| Compound | Symmetry | Theory | First-neighbor magnetic coupling constant with the HSE06 hybrid functional (positive for AFM) [meV] |
|---|---|---|---|
| perovskite KNiF3 | Pm-3m | HSE06 | 11.91 |